{"compound": "LuPt2Al3", "space_group": "No. 191", "method": "PET-OMAD-S (machine-learned potential)", "bulk modulus [GPa]": 130}
{"compound": "ordered CdSe0.4Te0.6", "space_group": "No. 160", "method": "PET-MAD-S 1.6 (machine-learned potential)", "lowest optical phonon at the zone centre (negative if imaginary) [cm⁻¹]": 17.78}
{"compound": "HfPtPdCu", "space_group": "No. 119", "method": "DFT (r2SCAN)", "lowest optical phonon at the zone centre (negative if imaginary) [cm⁻¹]": 122.0}
{"compound": "SnZrPb2O7", "space_group": "No. 5", "method": "DFT-PBEsol", "lowest optical phonon at the zone centre (negative if imaginary) [cm⁻¹]": -77.42}
{"compound": "Ag2Sc2S3Se", "space_group": "No. 5", "system": "+2% isotropic strain within the (001) plane", "method": "DFT-PBEsol", "energy relative to the unstrained cell [meV/atom]": 2.514, "mean in-plane stress, positive in tension [GPa]": 0.851}
{"compound": "HfVSi2O7", "space_group": "No. 5", "system": "at 4.5 gigapascals", "method": "DFT-PBEsol", "volume [Å³ per atom]": 11.2}
{"compound": "B3As2Sb", "space_group": "No. 119", "system": "+2% biaxial (001) strain at constant perpendicular cell length", "method": "PET-OMAD-S (machine-learned potential)", "energy relative to the unstrained cell [meV/atom]": 10.14, "mean in-plane stress, positive in tension [GPa]": 5.204}
{"compound": "ScGe2TaO6", "space_group": "Amm2", "method": "PET-MAD-S 1.6+D3(BJ) (machine-learned potential)", "remark": "without LO-TO splitting", "highest zone-center phonon [cm⁻¹]": 746}